Computed values

- orthorhombic Ni2Si (space group Pnma), vacancy-mediated Hf diffusion, substitutional on the Ni site, paired with a Ni vacancy, b < a < c setting: DFT (r2SCAN) (remark: not checked against measurements; activation energies built on it missed their lab check) migration barrier Em (∥ [100]) 1.98 eV, upper bound on the migration barrier within the (001) plane 2.00 eV, upper-bound activation energy for migration in three dimensions 2.28 eV, highest saddle-point energy for solute jumps, relative to the most stable solute–vacancy pair 1.98 eV
- cubic Ag (space group Fm-3m), vacancy-mediated Si diffusion, Ag-site substitutional–vacancy pair, vacancy also on the Ag site: optB86b-vdW on r2SCAN geometries (remark: not checked against measurements) 3D migration barrier 0.42 eV, highest saddle-point energy for solute jumps, relative to the most stable solute–vacancy pair 0.41 eV, solute–vacancy binding energy (positive = attractive) 0.07 eV
- cubic RuTi (space group Pm-3m), vacancy-mediated Re diffusion, Ru-site substitutional–vacancy pair, vacancy also on the Ru site: PBEsol on r2SCAN geometries (remark: not checked against measurements; activation energies built on it missed their lab check) 3D migration barrier 4.45 eV, highest saddle-point energy for solute jumps, relative to the most stable solute–vacancy pair 4.45 eV
- hexagonal ZrB2 (space group P6/mmm), interstitial Nb diffusion: RPBE on r2SCAN geometries (remark: not checked against measurements) migration energy in the (001) plane 1.38 eV, 3D migration barrier 1.57 eV, E_int − E_min, with E_int for the true interstitial and E_min for the lowest-energy form, on a host site 0.61 eV, migration barrier for purely interstitial diffusion, without occupying a host lattice site 0.85 eV
- diffusion of the Ti vacancy along the coincidence interface of C54 TiSi2(001) with Si-terminated 3C-SiC(111), 3 surface cells matched to 7, twisted by 10.7°, SiC under 1.6% and 1% strain, shortest axis taken as a and longest as c: DFT (r2SCAN) (remark: this method missed its lab check; an idealized interface) ΔEm ([110]) 2.77 eV, Ea for in-plane migration perpendicular to [110] 2.06 eV, lowest-direction migration energy relative to bulk -1.78 eV, migration barrier in the easiest direction minus the bulk's, plus the segregation energy -3.95 eV
- hexagonal Ti5Si3 (space group P6_3/mcm), interstitial Ge diffusion: PBEsol on r2SCAN geometries (remark: not checked against measurements) migration barrier Em (∥ [001]) 2.47 eV, upper-bound activation energy for migration in three dimensions 5.11 eV, solution energy at the highest saddle point, relative to bulk Ge 2.11 eV, E_int − E_min, with E_int for the true interstitial and E_min for the lowest-energy form, on a host site 0.06 eV, migration barrier for purely interstitial diffusion, without occupying a host lattice site 2.41 eV
- cubic OsAl (space group Pm-3m), Os vacancy diffusion, self-diffusion: PBEsol on r2SCAN geometries (remark: not checked against measurements; an upper bound; activation energies built on it missed their lab check) 3D migration barrier 2.98 eV
- orthorhombic RhSi (space group Pnma), vacancy-mediated Cr diffusion, substitutional on the Rh site, paired with a Rh vacancy, b < a < c setting: PBEsol on r2SCAN geometries (remark: not checked against measurements; an upper bound; activation energies built on it missed their lab check) migration barrier Em (∥ [010]) 2.93 eV, upper bound on the migration barrier within the (001) plane 3.06 eV, upper-bound activation energy for migration in three dimensions 3.63 eV, highest saddle-point energy for solute jumps, relative to the most stable solute–vacancy pair 2.30 eV
- diffusion of the B interstitial or interstitialcy along the Σ3 (111)[1-10] symmetric tilt grain boundary in diamond-cubic Si, q = 0 e: hybrid DFT (HSE06) (remark: not checked against measurements; a filled level lies in the conduction band, so the defect's own charge may not be the cell's) ΔEm ([1-10]) 0.59 eV, ΔEm ([11-2]) 0.59 eV, lowest-direction migration energy relative to bulk 0.28 eV, migration barrier in the easiest direction minus the bulk's, plus the segregation energy -0.05 eV
- Ru2Al3 (space group I4/mmm), Pt migration by the vacancy mechanism, starting from Pt on Al's site and a vacancy of Al, whose lowest pair has Pt moved to Ru's site: RPBE on r2SCAN geometries (remark: not checked against measurements; an upper bound; activation energies built on it missed their lab check) migration energy in the (001) plane 1.35 eV, upper-bound activation energy for migration in three dimensions 2.73 eV, highest saddle-point energy for solute jumps, relative to the most stable solute–vacancy pair 0.51 eV
- cubic MgO (space group Fm-3m), interstitial Pd diffusion, path: the lowest for long-range travel, charge +2: DFT (PBEsol) (remark: not checked against measurements) migration barrier Em 1.01 eV, migration volume (positive if pressure raises the barrier) -0.6 Å³, dE_m/dε for in-plane biaxial strain, (001) plane (ε > 0 in tension, min. over orientations) -32 meV/%, strain derivative of the migration barrier for biaxial strain in the (001) plane (tensile positive), maximum over orientations 28 meV/%, smallest signed change in migration barrier per unit tensile strain over all orientations, uniaxial stress along [110] -19 meV/%, highest change in migration barrier per unit tensile strain over all orientations, uniaxial stress along [110] 32 meV/%
- RhAl (space group Pm-3m), Ti migration by the vacancy mechanism, on Al's site, paired with a vacancy of Al: RPBE on r2SCAN geometries (remark: not checked against measurements; activation energies built on it missed their lab check) 3D migration barrier 2.54 eV, highest saddle-point energy for solute jumps, relative to the most stable solute–vacancy pair 2.54 eV
- Cu (space group Fm-3m), La migration by the vacancy mechanism, on Cu's site, paired with a vacancy of Cu: PBEsol on r2SCAN geometries (remark: not checked against measurements) 3D migration barrier 1.30 eV, highest saddle-point energy for solute jumps, relative to the most stable solute–vacancy pair 1.30 eV, solute–vacancy binding energy (positive = attractive) 1.34 eV
- hexagonal NbSi2 (space group P6_222), vacancy-mediated Li diffusion, Si-site substitutional–vacancy pair, vacancy also on the Si site: DFT (r2SCAN) (remark: not checked against measurements; activation energies built on it missed their lab check) migration barrier Em (∥ [001]) 0.85 eV, upper-bound activation energy for migration in three dimensions 1.47 eV, highest saddle-point energy for solute jumps, relative to the most stable solute–vacancy pair 0.19 eV
- cubic Ta (space group Im-3m), vacancy-mediated Sc diffusion, Ta-site substitutional–vacancy pair, vacancy also on the Ta site: RPBE on r2SCAN geometries (remark: not checked against measurements) 3D migration barrier 0.75 eV, highest saddle-point energy for solute jumps, relative to the most stable solute–vacancy pair 0.36 eV, solute–vacancy binding energy (positive = attractive) 0.54 eV
- cubic Al3Sc (space group Pm-3m), vacancy-mediated Cd diffusion, Al-site substitutional–vacancy pair, vacancy also on the Al site: DFT (r2SCAN) (remark: not checked against measurements; activation energies built on it missed their lab check) 3D migration barrier 1.08 eV, highest saddle-point energy for solute jumps, relative to the most stable solute–vacancy pair 0.85 eV
- diffusion of the pair of substitutional Zn and a vacancy on Si sites along the (131) twin boundary in C54 TiSi2, with a the shortest axis and c the longest: RPBE (remark: not checked against measurements) ΔEm ([10-1]) 1.30 eV, Ea for in-plane migration perpendicular to [10-1] 1.67 eV, lowest-direction migration energy relative to bulk 0.44 eV, migration barrier in the easiest direction minus the bulk's, plus the segregation energy -1.02 eV
- hexagonal VN (space group P-6m2), vacancy-mediated Pd diffusion, replacing vanadium, with a vanadium-site vacancy as its partner: optB86b-vdW on r2SCAN geometries (remark: not checked against measurements; a structure wasn't relaxed in its final electronic state; activation energies built on it missed their lab check) migration energy in the (001) plane 3.09 eV, upper-bound activation energy for migration in three dimensions 3.09 eV
- diffusion of the interstitial F along the Σ7 (321)[-111] symmetric tilt grain boundary in CsCl-type RuAl: RPBE (remark: not checked against measurements; some host atoms leave their sites in the lowest form) ΔEm ([-111]) 0.68 eV, ΔEm ([1-45]) 1.93 eV, lowest-direction migration energy relative to bulk 0.58 eV, migration barrier in the easiest direction minus the bulk's, plus the segregation energy -1.50 eV
- orthorhombic IrSi (space group Pnma), vacancy-mediated Al diffusion, substitutional on the Si site, paired with a Si vacancy, b < a < c setting: DFT (r2SCAN) (remark: not checked against measurements; activation energies built on it missed their lab check) migration barrier Em (∥ [010]) 1.14 eV, upper-bound activation energy for migration in three dimensions 1.62 eV, highest saddle-point energy for solute jumps, relative to the most stable solute–vacancy pair 0.74 eV
- hexagonal NbB2 (space group P6/mmm), interstitial Mn diffusion: RPBE on r2SCAN geometries (remark: not checked against measurements) migration barrier Em (∥ [100]) 1.72 eV, migration energy in the (001) plane 1.74 eV, 3D migration barrier 2.54 eV, solution energy at the highest saddle point, relative to bulk Mn 7.28 eV, E_int − E_min, with E_int for the true interstitial and E_min for the lowest-energy form, on a host site 1.57 eV, migration barrier for purely interstitial diffusion, without occupying a host lattice site 0.17 eV
- in-plane migration of the substitutional Co plus Al-site vacancy pair along the Σ3 (111)[1-10] symmetric tilt boundary of IrAl with the CsCl structure: RPBE (remark: not checked against measurements; the defect probably lies lower away from the boundary) ΔEm ([1-10]) 0.94 eV, ΔEm ([11-2]) 0.94 eV
- α-BeO, interstitial Ga diffusion, path: the lowest for long-range travel within one plane, charge +3: hybrid DFT (HSE06) (remark: not checked against measurements) migration barrier Em 2.17 eV, migration volume (positive if pressure raises the barrier) 2.3 Å³, strain derivative of the migration barrier for biaxial strain in the (001) plane (tensile positive) -15 meV/%, smallest signed change in migration barrier per unit tensile strain over all orientations, uniaxial stress along [100] -16 meV/%, highest change in migration barrier per unit tensile strain over all orientations, uniaxial stress along [100] 14 meV/%
- diffusion of the pair of substitutional Si and a vacancy on Hf sites along the (100) twin boundary in monoclinic HfO2, q = -4 e: DFT (r2SCAN) (remark: this method missed its lab check; no finite-size charge correction) ΔEm ([010]) 4.17 eV, ΔEm ([001]) 4.01 eV, lowest-direction migration energy relative to bulk -0.21 eV